Calculated properties

DFT-r2SCAN gives Bi₅O₁₂Y₃ (I-43m, cubic) a mean atomic volume of 17 Å³/atom.
DFT-r2SCAN gives the (001) surface of CsKLi₄SSe₂ (P4/nmm, tetragonal) a χ (semilocal DFT) of -0.64 eV and an ionization energy (IE) calculated with a semilocal XC functional of 1.81 eV.
DFT-PBEsol predicts that Pt₂SiTl (Pmmn, orthorhombic) has a total magnetic moment per atom of 0.0 Bohr magnetons per atom.
DFT-r2SCAN gives O₄₀Sn₄TcTi₁₅ (P-1, triclinic) a mass per unit volume of 4.94 g cm⁻³, an E_hull (compound itself excluded from the hull) of 29 meV/atom and an E_coh per atom of 6.31 eV atom⁻¹.
DFT-r2SCAN gives AuInTi (F-43m, cubic) a mass per unit volume of 9.60 g cm⁻³, an E_hull (compound itself excluded from the hull) of 7 meV/atom and an E_coh per atom of 3.87 eV atom⁻¹.
r2SCAN+rVV10 predicts that the (10-11) surface of As₆GeHg₇P₆Tc (R3, rhombohedral) (remark: perhaps lowered by a distortion) has a surface energy per unit area of 0.4 J/m^2.
r2SCAN+U predicts that CuF₅Zn (P2₁/c, monoclinic) has an elongation of the Wulff polyhedron of 1.09, an area fraction of the dominant facet family in the Wulff shape of 28 % and a sphericity Ψ of the equilibrium particle shape of 0.90.
DFT-r2SCAN predicts that SnTe₃ (P4/nmm, tetragonal) has a mass per unit volume of 6.41 g cm⁻³, an E_hull (compound itself excluded from the hull) of 63 meV/atom, an E_coh per atom of 2.59 eV atom⁻¹ and a density of states at the Fermi energy of 0.46 per eV per atom.
RPBE predicts that the (0001) surface of RuPt (R-3m) (slab: large) has a H adsorption energy (RPBE) of -0.01 eV.
DFT-PBEsol gives Ni₇Si₈Zr₄ (P-42m, tetragonal) a heat of formation of -0.9 eV atom⁻¹.
r2SCAN+rVV10 predicts that AlCd₂LiMg₄Te₈ (I-4m2, tetragonal) has a total magnetic moment per atom of 0.0 Bohr magnetons per atom.
DFT-r2SCAN gives an isolated Cu impurity in HfMo₇ (C2/m, monoclinic) an enthalpy of solution of Cu of 1.38 eV, a solution enthalpy ΔH_sol of Cu at the solid solubility limit of 1.45 eV and a change in supercell volume due to one Cu atom of -2.5 Å3.
DFT-r2SCAN predicts that the (11-24) surface of BBa₃O₃P (P6₃/mmc, hexagonal) has a surface energy per unit area of 0.7 J/m^2.
DFT-r2SCAN predicts that CsRu2P2 (I4/mmm) has a calculated energy gap of 0.0 eV.
DFT-r2SCAN gives Ni3Cu6Ag2Au2Al6 (I4/mmm) a heat of formation of -0.3 eV atom⁻¹.
DFT-r2SCAN predicts that a neutral oxygen vacancy (V_O) in CoO₆RuSr₂ (C2/m, monoclinic) (O-rich limit) has a defect formation enthalpy ΔHf of 3.0 eV.
DFT-r2SCAN gives AuNTi₂ (P6₃/mmc, hexagonal) a heat of formation of -1.2 eV atom⁻¹.
DFT-r2SCAN predicts that the (102) surface of MgNi₂Si₂ (I4/mmm, tetragonal) (spin-unpolarized) has a work function Φ of 4.3 eV.
r2SCAN+rVV10 predicts that the (101) surface of Tl5Te3 (I4/mcm) has a work function Φ of 4.3 eV.
DFT-r2SCAN gives NiCu4Ge (P-3m1) a calculated energy gap of 0.0 eV.
DFT-r2SCAN gives C₃NTi₄ (R-3m, rhombohedral) a total magnetic moment per atom of 0.0 Bohr magnetons per atom.
r2SCAN+rVV10 predicts that CoP₂S₆Zn (P2₁, monoclinic) has a sliding energy barrier of 1.17 meV/Å^2.
DFT-HSE06 predicts that SmF3 (Pnma) (remark: 4f levels left out) has a calculated energy gap of 10.2 eV.
DFT-r2SCAN gives ordered Sn₀.₅Ge₁.₅S₃ (P2₁, monoclinic) a bulk elastic modulus of 13 GPa.
DFT-r2SCAN gives lithium gadolinium molybdate (LiGdMo₂O₈) (P2/c, monoclinic) (remark: the magnetic order is undecided) a largest atom-resolved magnetic moment of 6.84 μB, a magnetisation μ0M of 0.00 T and an energy of the lowest non-ferromagnetic order relative to the ferromagnetic state of 0.0 meV per magnetic atom.
DFT-r2SCAN predicts that Ti7C5As4 (R-3m) has a heat of formation of -0.8 eV atom⁻¹.
DFT-r2SCAN gives a neutral oxygen vacancy (V_O) in BInMgO₄ (Pnma, orthorhombic) a M_tot(with vacancy) − M_tot(pristine) of 0.00 μB.
DFT-r2SCAN predicts that lanthanum gadolinium oxide (LaGdO₃) (Pnma, orthorhombic) has a calculated energy gap of 4.7 eV.
r2SCAN+rVV10 predicts that the (101) surface of cadmium peroxide (CdO₂) (Pnnm, orthorhombic) has an ionization energy (IE) calculated with a semilocal XC functional of 4.94 eV and a χ (semilocal DFT) of 3.57 eV.
DFT-r2SCAN predicts that Ba₃Si₄ (Cmcm, orthorhombic) (elements: metals) (remark: another defect is cheaper) has an E_form of the lowest-energy stoichiometric antisite pair of 3.37 eV.
DFT-r2SCAN gives LiY4AlSi2 (I4/mcm) a heat of formation of -0.6 eV atom⁻¹.
DFT-r2SCAN predicts that the (100) surface of Cr₃Mo₂O₁₂ (Pbcn, orthorhombic) has an IP of 8.1 eV.